Simulation summary

rhombohedral Rb2NaBiCl6 (rubidium sodium bismuth chloride) in R-3, No. 148, temperature: 300
functional: PET-OMAD, anharmonic (SCPH), static frequency at 300 K (on a structure that the potential relaxed and DFT didn't)
static frequency of the lowest optical mode at Γ at 300 K by SCPH in a learned potential: -10 cm⁻¹

hexagonal barium diazide in P6_3/m, No. 176, wavelength: 800, thickness: 10
functional: DFT (PBEsol)
redness a*: -42
yellowness b*: 57
chroma C*: 71
share of sunlight that a flat surface absorbs: 54 %
transmittance of daylight through a film 10 nm thick: 90 %
width of the hyperbolic range of photon energy: 0.30 eV

rhombohedral intermetallic La2Ir3Ga in R-3m, No. 166
functional: r2SCAN meta-GGA
calculated band gap: 0.00 eV

Rb2Bi2O5 in Pbam
functional: r2SCAN meta-GGA
net magnetic moment: 0.00 μB per atom